Calculated properties

- second intermediate in the aqueous cleavage of the B-O bond of B(OH)2-OSi(OH)3 (a cluster model of borosilicate glass) by acid hydrolysis with H3O⁺, 6 further explicit waters, etchant at 1 mol/L, associative path; at this point: adduct: B3LYP-D4/C-PCM B-O distance (bond to the leaving group) 1.561 Å
- the transition state of the gas-phase ligand exchange SiH2(OCH3)2 + BH3 → SiH3OCH3 + BH2OCH3, singlet path: ωB97X-D3(BJ) B-O distance (forming bond) 1.46 Å, B-O Mayer bond order (forming bond) 0.89
- first transition state in the aqueous cleavage of the B-O bond of B(OH)F-OSi(OH)3 (a cluster model of borosilicate glass) by OH⁻ with N(CH3)4⁺, 3 further explicit waters, etchant at 1 mol/L, its parts already together, associative path; at this point: B-O forms and H transfer: B3LYP-D4/C-PCM B-O distance (bond to the leaving group) 1.374 Å, magnitude of the imaginary frequency 204 cm-1, B-O distance (forming bond) 2.085 Å, angle between the forming bond and the bond to the leaving group 98 degrees